According to ωB97X-D3(BJ), the TS of the oxidative addition RhCl(PF3)2(g) + CH4(g) → RhH(CH3)Cl(PF3)2(g) (on the singlet potential energy surface) has a magnitude of the imaginary frequency of 693 cm-1 and a total Hirshfeld charge on the first reactant's atoms of 0.04 e.

According to r2SCAN, an O atom (bonded to 3 In and 1 Zn; 2.77 Å from the defect) at interstitial H (charge -1; as H on metal; nearest metals In at 1.9 Å, In at 1.9 Å, Zn at 3.5 Å, Zn at 3.5 Å and In at 3.6 Å) in In-Ga-Zn oxide (amorphous, 4:2:3 metal atomic ratio) (remark: not checked against measurements; a learned potential made the glass; usually not the lowest form at this charge; includes a lasting rearrangement of the glass; without the cell's charged background, about 0.2 eV higher per unit of positive charge; with the core hole its sign may differ) has an initial-state O 1s binding-energy shift (relative to its element's mean in the defect-free film) of -0.38 eV and an initial-state O 1s binding-energy shift (relative to the same atom without the defect) of -0.05 eV.

According to PBEsol on rescaled r2SCAN geometries, a single H atom inserted into amorphous MoN (averaged over supercells, no ZPE correction) (remark: not checked against measurements; an unconverged hop may be higher; for H in metallic glasses such barriers are mostly above the measured ones; a learned potential made the glass) has an activation energy of permeation (per atom, from H2 gas) of 0.84 eV and an activation energy of diffusion of 1.32 eV.

At the ωB97X-D3(BJ) level, the transition state of the gas-phase reaction Al(CH3CH(CH3)O)(CH3)2 + Si(NH2)4 → Al(NHSi(NH2)3)(CH3)2 + CH3CH(CH3)OH (singlet path; second reactant: a molecular model of an amino group; surface modeled: silicon nitride) shows a magnitude of the imaginary frequency of 1119 cm-1 and a total Hirshfeld charge on the first reactant's atoms of -0.03 e.

At the r2SCAN+rVV10//rev-vdW-DF2 level, the reaction Al(N(CH3)2)(CH3)2* → Al(N(CH3)2)(CH3)* + CH3* on Al-terminated γ-TiAl(110) (remark: the same calculation in rev-vdW-DF2 missed its lab check; no saddle was found on the path; the slab's lower magnetic state isn't used; the top lies below the separated reactants or products) shows an energy of the proposed path's top above the adsorbed reactant of -0.04 eV and an energy of the proposed path's top relative to the gas-phase reactant of -2.03 eV.

At the r2SCAN on r2SCAN+rVV10 geometries level, a surface W atom (bonded to 10 W, and to Cl and Si of the adsorbate; 0.1 Å above the adsorbate-free surface's top heavy atom; one of 5 alike) beside reacted Si2Cl6 (split into ClSi (on W), Cl2Si (on W) and 3 × Cl (on W)) on bare W(110) surface (θ = 0.88 nm⁻²) (remark: other products may be lower) shows a Bader charge of W (ground state) of 0.27 e, a Bader charge of W (with the core hole, counting its charge) of -0.33 e and a range of the initial-state W 4f7/2 shifts over the like atoms (highest less lowest) of 0.32 eV.

At the r2SCAN ΔSCF on r2SCAN+rVV10 geometries level, a surface Ru atom (bonded to 9 Ru, and to C of the adsorbate; level with the adsorbate-free surface's top heavy atom; one of 3 alike) beside the adsorbed product of the step NMe2* → NMe* + CH3* (earlier: NMe2 is adsorbed alone) on bare Ru(0001) surface (θ = 0.99 nm⁻²) (remark: its lab check passed, but had no case like this; the product may have lower forms) shows a core-level Ru 3d5/2 binding energy (from the Fermi level, calibrated to one measured line) of 279.80 eV, a core-level Ru 3d5/2 binding-energy shift (relative to the substrate's own line) of -0.19 eV, an initial-state part of the Ru 3d5/2 shift (relative to the substrate's own line) of -0.15 eV and a final-state (screening) part of the Ru 3d5/2 shift (relative to the substrate's own line) of -0.04 eV.

According to HSE06, F on O's site in amorphous InGaZnO4 of low density (4.75 g/cm³) (at an O site originally bonded to Ga at 1.86 Å, Zn at 1.96 Å, Zn at 2.00 Å, Zn at 2.07 Å) (remark: a learned potential made the glass; not checked against measurements; one site in one model) has a transition level below conduction band (+1/-1) of -0.41 eV.

At the rev-vdW-DF2 level, cyclo[C(C)CHCHCHCH]* → cyclo[C(C)CCHCHCH]* + H* on Rh(111) (remark: this method missed its lab check) shows an activation barrier from the adsorbed reactant of 1.14 eV.

According to DD-RSH-CAM, an interstitial fluorine atom (F_{i}) in C40 MoSi2 (remark: an unsure finite-size correction; a lower state may be missing; a charge may not be stable; this method missed its lab check) has a transition level above valence band (+1/-1) of 0.05 eV and a transition level below conduction band (+1/-1) of 0.31 eV.

According to PBEsol, L12 CuAu3 (remark: not checked against measurements) has a Fermi surface area summed over both spins of 28.0 Å⁻², a mean Fermi velocity of 10.7 ×10⁵ m/s and a density of states at the Fermi level of 0.301 states/(eV atom).

At the HSE06-D3(BJ)//r2SCAN+rVV10 level, the reaction O-H* + HfCp(NMe2)3 → O-Hf(C5H5)(NMe2)2* + HNMe2 (HfCp(NMe2)3 = (cyclopentadienyl)tris(dimethylamido)hafnium) at a full inhibitor layer of bis(dimethylamino)dimethylsilane (bound by SiMe2(NMe2)2 + H* → SiC4H12N* + C2H7N; 1.7 per nm²), less one molecule per cell, on amorphous HfO2 surface bearing 6.7 OH groups per nm² (1.19 nm² supercell) (remark: not checked against measurements; one patch of a glass that a learned potential made) shows a reaction energy (from the separated reactants to the adsorbed products) of -1.64 eV and a reaction energy (from the separated reactants to the separated products) of -1.38 eV.

At the RPBE level, Au-doped Cu(100) with 0.25 ML Au substituted in the surface layer (remark: the added element's arrangement is assumed) shows a work function of 4.50 eV.

At the r2SCAN + Boltzmann transport with a constant relaxation time level, Pt3In7 (Im-3m) (r2SCAN-relaxed structure) (remark: this method missed its lab check on Hall coefficients for a constant mean free path; the mean Hall coefficient's sign depends on the scattering that is assumed) shows an ordinary weak-field Hall coefficient at 295 K (negative if electron-like) of -1.15 ×10⁻¹⁰ m³/C.

At the HISS + one-dimensional multiphonon theory with HSE06 coupling level, an aluminum vacancy defect neighboring a beryllium-on-aluminum substitution (v_{Al}–Be_{Al}) in 2H-AlN (N↑ − N↓ equivalent to 0 μB at q = 0 and 1 μB at q = -1) (remark: the spin is unsure; may be a broken-symmetry spin state; other routes probably dominate; such values missed their lab check badly, and real capture can be far faster) shows a direct multiphonon capture cross-section at 300 K (hole capture at charge -1) of 4.8e-17 cm².

According to r2SCAN-D4//ωB97X-D3(BJ), the gas-phase dissociative electron attachment e⁻ + Ta(OEt)5 → Ta(OEt)4 + OEt⁻ (remark: not checked against measurements) has a thermochemical threshold energy at 0 K of 2.82 eV.